Simulation summary

| Formula | Case | Functional | Remark | Result |
|---|---|---|---|---|
| the second transition state in the aqueous cleavage of the In-O bond of In(OH)F(H2O)-OIn(OH)2(H2O) (a cluster model of In2O3) by H3PO4 | 3 further explicit waters, etchant at 1 mol/L, a path on which the metal first binds the new group; at this point: In-O breaks | ωB97M-V/SMD//B3LYP-D4 | - | bond order (Wiberg) of the In–O linkage to the departing fragment 0.10; intrinsic atomic orbital (IAO) charge on the In center 1.62 e; leaving-oxygen IAO charge -0.91 e |
| aqueous [Hf(C2O4)(H2O)6]²⁺ | square antiprismatic, singlet, ligand bound by 2 carboxyl O; ligand, in any protonation state: oxalate | ωB97M-V/SMD//B3LYP-D4 with no outer waters | - | smallest Wiberg index between hafnium and a coordinated carboxyl oxygen 0.54; Hf–O(ligand carboxyl) Wiberg bond order (max.) 0.56; smallest Wiberg bond order among the Hf–OH2 bonds 0.36; largest Hf–water Wiberg bond order 0.42 |
| the gas-phase dissociative ionization e⁻ + styrene → C8H7⁺ (SMILES [CH]=Cc1ccccc1) (rearranged) + H + 2 e⁻ | - | PBE0-D3(BJ)//ωB97X-D3(BJ) | - | thermochemical threshold at 0 K 10.94 eV |
| zinc-blende SiC | aluminum atom occupying a silicon lattice site (Al(Si)), q = -1, without phonon-carrier scattering | PBEsol (partly with r2SCAN force constants) + T-matrix and Boltzmann transport | the same calculation in r2SCAN missed its lab check on dopants that give free carriers; the defect's scattering is probably a little low | defect concentration for a 10% reduction in lattice thermal conductivity at 300 K 6.4e+19 cm⁻³ |
| bare (111) surface of cubic bixbyite In2O3 | surface In atom (bonded to 4 O, and to Cl of the adsorbate; 1.0 Å below the adsorbate-free surface's top heavy atom) beside reacted MoO2Cl2 (split into ClMoO2 (on In and O) and Cl (on In)), adsorption density 0.56 nm⁻² | r2SCAN on r2SCAN+rVV10 geometries | other products may be lower | net Bader charge of the indium atom in the ground state 1.84 e; net Bader charge of the core-ionized indium atom, core-hole charge included 2.25 e |
| AlN(10-10) slab with a single H adsorbed on every top-layer N and a single NH2 on every top-layer Al | band of the bend of NH bonded to three Al (the 4th highest in wavenumber of 4 such; one mode per cell) at the reacting site after the step N-H* + SiMe3(NMe2) → N-SiMe3* + HNMe2, lateral cell size 0.9 nm² | r2SCAN+rVV10 | not checked against measurements; the product may have lower forms | infrared intensity per cell for polarization perpendicular to the surface 25 km/mol |
| reaction CCHCCHO* + O* → CCHCCO* + OH* on the Ru(10-11) surface | - | optB88-vdW//rev-vdW-DF2 | not checked against measurements | ΔE of reaction with adsorbates at infinite separation 0.54 eV |
| bcc Mo | substitutional yttrium impurity (Y(Mo)) | r2SCAN | the same calculation in PBEsol missed its lab check | elastic dipole P, with Pij = P δij (positive for expansion of the host) 13.0 eV |